First-principles data

HSE run on Na₂HgSnS₂Te₂ (space group Fmm2), +1.5% uniaxial strain along [001], other dimensions held finished: nearest-neighbor distance averaged over all atoms = 2.621 Å, minimum first-shell distance around Na = 2.755 Å, distance from Na to its farthest first-shell neighbor = 2.755 Å
r²SCAN run on Ca₃LaSe₄ (space group Cmmm), -2.25% uniaxial strain along [010], other dimensions held finished: nearest-neighbor distance averaged over all atoms = 2.916 Å, minimum first-shell distance around La = 2.968 Å, distance from La to its farthest first-shell neighbor = 3.031 Å
r²SCAN run on Ta₇W (space group C2/m), +6.75% shear strain between [010] and [001] finished: nearest-neighbor distance averaged over all atoms = 2.743 Å, minimum first-shell distance around W = 2.726 Å, distance from W to its farthest first-shell neighbor = 2.928 Å
GGA-PBEsol run on VMnPt4Al2 (space group P4mm), +1.5% shear strain between [100] and [001] finished: nearest-neighbor distance averaged over all atoms = 2.663 Å, minimum first-shell distance around Mn = 2.658 Å, distance from Mn to its farthest first-shell neighbor = 2.791 Å
HSE run on LiBi4Nb3O14 (space group C2/c), +3% shear strain between [001] and [010] finished: nearest-neighbor distance averaged over all atoms = 1.975 Å, minimum first-shell distance around Nb = 1.849 Å, distance from Nb to its farthest first-shell neighbor = 2.229 Å
GGA-PBEsol run on YMn₃Ga₉ (space group C2/m), on the lattice of YMn3Al9 finished: nearest-neighbor distance averaged over all atoms = 2.548 Å, average Ga-site bond length (first coordination sphere) = 2.799 Å
HSE run on Sc₂Te₃ (space group Fddd), +3.6% shear strain between [100] and [001] finished: nearest-neighbor distance averaged over all atoms = 2.887 Å, minimum first-shell distance around Te = 2.879 Å, distance from Te to its farthest first-shell neighbor = 3.000 Å
r²SCAN run on Cs₂MoBr₅I (space group I4mm), on the lattice of Rb2MoBr5I finished: nearest-neighbor distance averaged over all atoms = 2.835 Å, mean Cs-site bond distance (CN = 12) = 3.821 Å
r²SCAN run on NbP₂ (space group C2/m), +3% biaxial strain in the (001) plane, other dimensions held finished: nearest-neighbor distance averaged over all atoms = 2.505 Å, minimum first-shell distance around P = 2.234 Å, distance from P to its farthest first-shell neighbor = 3.011 Å
r²SCAN run on SrPdPb₃ (space group I4mm), on the lattice of SrPdSn3 finished: nearest-neighbor distance averaged over all atoms = 2.811 Å, average Pb-site bond length (first coordination sphere) = 2.659 Å
r²SCAN run on Y₄Co₂Sn₅ (space group C2/m), +1% biaxial strain in the (010) plane, other dimensions held finished: nearest-neighbor distance averaged over all atoms = 2.764 Å, minimum first-shell distance around Y = 3.048 Å, distance from Y to its farthest first-shell neighbor = 3.976 Å
HSE run on Pb2Zn4SSe5 (space group Cm), on the lattice of Cd2Zn4SSe5 finished: nearest-neighbor distance averaged over all atoms = 2.451 Å, mean Pb-site bond distance (CN = 4) = 2.837 Å
r2SCAN+D3(BJ) run on AuCl₃ (space group P2₁/c), +3% shear strain between [001] and [010] finished: nearest-neighbor distance averaged over all atoms = 2.283 Å, minimum first-shell distance around Au = 2.256 Å, distance from Au to its farthest first-shell neighbor = 2.357 Å
rev-vdW-DF2 run on ordered MnClBr₀.₅I₀.₅ (space group Cm), spins up-up-down finished: nearest-neighbor distance averaged over all atoms = 2.633 Å
GGA-PBEsol run on Sn₃Cd₃S₂Te₄ (space group Pm), on the lattice of Sn3Ge3S2Te4 finished: nearest-neighbor distance averaged over all atoms = 2.837 Å, average Cd-site bond length (first coordination sphere) = 2.928 Å
r2SCAN+rVV10 run on InB₃N₂Sb₂ (space group Pmm2), on the lattice of InB3N2As2 finished: nearest-neighbor distance averaged over all atoms = 1.763 Å, mean Sb-site bond distance (CN = 3) = 1.862 Å
GGA-PBEsol run on LiBiO₃ (space group R3c), on the lattice of LiNbO3 finished: nearest-neighbor distance averaged over all atoms = 1.944 Å, mean Bi-site bond distance (CN = 6) = 2.093 Å
r²SCAN run on Ir₂Ni (space group P3̄m1), +1.5% biaxial strain in the (11-20) plane, other dimensions held finished: nearest-neighbor distance averaged over all atoms = 2.602 Å, minimum first-shell distance around Ir = 2.602 Å, distance from Ir to its farthest first-shell neighbor = 2.749 Å
r²SCAN run on Ga₂AlBP₃Sb (space group P3m1), +1.5% biaxial strain in the (0001) plane, other dimensions held finished: nearest-neighbor distance averaged over all atoms = 2.339 Å, minimum first-shell distance around Sb = 2.309 Å, distance from Sb to its farthest first-shell neighbor = 2.528 Å
GGA-PBEsol run on ordered PbCdS₀.₅Se₁.₅ (space group Cm), on the lattice of Pb2Zn2SSe3 finished: nearest-neighbor distance averaged over all atoms = 2.700 Å, mean Cd-site bond distance (CN = 5) = 2.661 Å
r²SCAN run on Ca₂HgO₂I₂ (space group C2/m), on the lattice of Ca2HgO2Br2 finished: nearest-neighbor distance averaged over all atoms = 2.436 Å, mean I-site bond distance (CN = 18) = 3.597 Å
r2SCAN+D3(BJ) run on W₂TaSe₆ (space group Cm), on the lattice of W2VSe6 finished: nearest-neighbor distance averaged over all atoms = 2.530 Å, mean Ta-site bond distance (CN = 6) = 2.560 Å
r²SCAN run on TiWCSi (space group R3m), +2.4% biaxial strain in the (0001) plane, other dimensions held finished: nearest-neighbor distance averaged over all atoms = 2.269 Å, minimum first-shell distance around Ti = 2.129 Å, distance from Ti to its farthest first-shell neighbor = 2.129 Å
r²SCAN run on MgY₂Ni₄Sn₃ (space group P4̄m2), on the lattice of MgY2Ni4Ge3 finished: nearest-neighbor distance averaged over all atoms = 2.506 Å, average Sn-site bond length (first coordination sphere) = 2.395 Å
r²SCAN run on MoRu₁₂ (space group Im3̄), on the lattice of MoAl12 finished: nearest-neighbor distance averaged over all atoms = 2.684 Å, mean Ru-site bond distance (CN = 11) = 2.821 Å
GGA-PBEsol run on LiGaCl3Br (space group P1) (remark: doubtful) finished: nearest-neighbor distance averaged over all atoms = 2.244 Å, lattice parameter a = 5.843 Å, lattice constant b = 5.881 Å, cell parameter along the c axis = 6.390 Å
GGA-PBEsol run on FeSn₂ (space group I4/mcm), -2.4% biaxial strain in the (001) plane, other dimensions held finished: nearest-neighbor distance averaged over all atoms = 2.671 Å, minimum first-shell distance around Sn = 2.693 Å, distance from Sn to its farthest first-shell neighbor = 3.330 Å
r²SCAN run on HfPt6Ge6 (space group P6/mmm), on the lattice of HfCo6Ge6 finished: nearest-neighbor distance averaged over all atoms = 2.414 Å, mean Pt-site bond distance (CN = 10) = 2.485 Å
HSE06+D3 run on ordered Hf₀.₅Zr₀.₅Se₁.₇₅Te₀.₂₅ (space group Pm), +1.5% uniaxial strain along [100], other dimensions held finished: nearest-neighbor distance averaged over all atoms = 2.687 Å, minimum first-shell distance around Hf = 2.645 Å, distance from Hf to its farthest first-shell neighbor = 2.876 Å
r²SCAN run on AlTeS (space group P2₁/c), +3% shear strain between [010] and [001] finished: nearest-neighbor distance averaged over all atoms = 2.482 Å, minimum first-shell distance around S = 2.410 Å, distance from S to its farthest first-shell neighbor = 2.427 Å
GGA-PBEsol run on BaCuPb₂ (space group Cmcm), on the lattice of BaCuSn2 finished: nearest-neighbor distance averaged over all atoms = 2.839 Å, average Pb-site bond length (first coordination sphere) = 2.742 Å
HSE run on CaAl2As2 (space group R-3m), +1.8% shear strain between [1-100] and [11-20] finished: nearest-neighbor distance averaged over all atoms = 2.602 Å, minimum first-shell distance around Ca = 2.988 Å, distance from Ca to its farthest first-shell neighbor = 3.023 Å